First-principles data

B$_{2}$AsP in Pna2$_{1}$
functional: r2SCAN
shear modulus: 156 GPa
Young's modulus: 351 GPa

Ba$_{6}$Y$_{6}$CoPd$_{24}$Zn$_{8}$ in Pm-3m
functional: r2SCAN
shear modulus: 35 GPa
Young's modulus: 91 GPa

CuSn2As3 in Cmc21
functional: r²SCAN+rVV10
shear modulus: 21 GPa
Young's modulus: 57 GPa

Ba$_{7}$Ru$_{8}$O$_{32}$ in P-4
functional: r2SCAN
shear modulus: 16 GPa
Young's modulus: 43 GPa

orthorhombic lanthanum dititanate in Cmc2$_{1}$
functional: r²SCAN+U
shear modulus: 73 GPa
Young's modulus: 188 GPa

WReO$_{6}$ in Fm-3m
functional: r2SCAN
shear modulus: 138 GPa
Young's modulus: 352 GPa

Tb$_{4}$Ga$_{13}$ in Im-3m
functional: r2SCAN
shear modulus: 14 GPa
Young's modulus: 41 GPa

Zn$_{4}$Fe$_{2}$O$_{7}$ in C2/m
functional: r²SCAN+U
shear modulus: 21 GPa
Young's modulus: 54 GPa